DFT results

| crystal | symmetry | case | method | substitution energy [eV] |
|---|---|---|---|---|
| monoclinic magnesium rhodium nickel antimonide (Mg₂RhNiSb₂) | C2/c, #15 | Bi substituting for Sb (BiSb), 1 in 8 | DFT (r2SCAN) | 0.67 |
| tetragonal intermetallic LaPd₆Bi | P4/mmm, #123 | Si substituting for Bi (SiBi), 1 in 4 | PET-OMat-S (machine-learned potential) | -0.36 |